DFT results

formula, case, method, remark, Mo-O bond length in the transition state (breaking bond) [angstrom], "ν_imag of the transition state (magnitude, slab frozen) [cm^-1]", net charge on the adsorbate at the saddle point (Bader partitioning) [e], zero-point vibrational energy correction to the forward reaction barrier [eV]
the reaction Mo(acac)2* → Mo(acac)* + acac* on Mo(111), acac: acetylacetonate, rev-vdW-DF2, an earlier saddle may be higher, 3.38, 22, -2.65, -0.03